Computed values

Q: What does DFT-PBEsol give for Ge substituting for Si in Ir2ZnSi2 in P-3m1 (25% Ge)?
A: The D(E) averaged from about 0.4 eV below to about 0.4 eV above EF is 0.347 states/eV per atom.

Task: estimate the DFT-PBEsol result for TiPdSi2 in P21/m (remark: doubtful: the average over energy may be far from the value at the Fermi level itself, and can even change the other way).
Answer: D(E) averaged from about 0.4 eV below to about 0.4 eV above EF 0.415 states/eV per atom

Q: What does DFT (r2SCAN) give for a Mg-on-Cu substitution in CuGaS₂ (copper gallium sulfide) in Cm (doped with 11.1% magnesium and biaxially strained by -1% in the (101̄0) plane)?
A: The D(E) averaged from about 0.4 eV below to about 0.4 eV above EF is 0.126 states/eV per atom.

Q: What does DFT-PBEsol give for V₃MoO₆ (vanadium molybdenum oxide) in R3?
A: The D(E) averaged from about 0.4 eV below to about 0.4 eV above EF is 0.475 states/eV per atom, the degree of spin polarisation around EF is 16.69 % and the highest spin magnetic moment among all atomic sites is 0.963 μB.

Task: estimate the DFT-PBEsol result for Zn substituting for Pd (site 1 of 3) in PdPtGe in Pm (16.7% Zn).
Answer: D(E) averaged from about 0.4 eV below to about 0.4 eV above EF 0.191 states/eV per atom

Q: What does DFT (LDA) give for the Ta-Nb-Al compound Ta₂NbAl₉ in C2/m?
A: The D(E) averaged from about 0.4 eV below to about 0.4 eV above EF is 0.164 states/eV per atom.

Q: What does optB86b-vdW give for a neutral Nb vacancy in δ′-NbN in P63/mmc (36-atom cell)?
A: The D(E) averaged from about 0.4 eV below to about 0.4 eV above EF is 0.266 states/eV per atom.

Task: estimate the DFT (r2SCAN) result for Ni substituting for Fe (site 2 of 2) in Fe6PtPd in P4/mmm (1 in 24).
Answer: D(E) averaged from about 0.4 eV below to about 0.4 eV above EF 0.773 states/eV per atom, degree of spin polarisation around EF -68.56 %, M_tot per cell 70.48 μB and highest spin magnetic moment among all atomic sites 3.039 μB

Task: estimate the DFT-PBE result for neutral interstitial Ba in EuGe2-type BaSi₂ (54-atom simulation cell).
Answer: D(E) averaged from about 0.4 eV below to about 0.4 eV above EF 0.393 states/eV per atom

Q: What does DFT (r2SCAN) give for a neutral B vacancy in ThB6 in Pm-3m (28-atom cell)?
A: The D(E) averaged from about 0.4 eV below to about 0.4 eV above EF is 0.170 states/eV per atom.

Q: What does DFT-PBE give for NbIn3N4 in Pm-3m?
A: The D(E) averaged from about 0.4 eV below to about 0.4 eV above EF is 0.384 states/eV per atom.

Task: estimate the PBE+D3(BJ) result for TaMoS₂Se₂ in P3m1 (remark: doubtful).
Answer: D(E) averaged from about 0.4 eV below to about 0.4 eV above EF 0.356 states/eV per atom

Task: estimate the DFT (LDA) result for a neutral Ti vacancy in Ti₂CS in P6₃/mmc (32-atom simulation cell).
Answer: D(E) averaged from about 0.4 eV below to about 0.4 eV above EF 0.343 states/eV per atom

Q: What does DFT-PBE give for a Ge-on-As substitution (7-fold site) in ZrAs₂ (zirconium arsenide) in Pnma (doped with 12.5% germanium)?
A: The D(E) averaged from about 0.4 eV below to about 0.4 eV above EF is 0.259 states/eV per atom.

Q: What does DFT (r2SCAN) give for HfTa2Si9C12 in P31m?
A: The D(E) averaged from about 0.4 eV below to about 0.4 eV above EF is 0.184 states/eV per atom.

Q: What does DFT (LDA) give for Cl substituting for C in HfTaC2 in R-3m (7.14% Cl)?
A: The D(E) averaged from about 0.4 eV below to about 0.4 eV above EF is 0.246 states/eV per atom.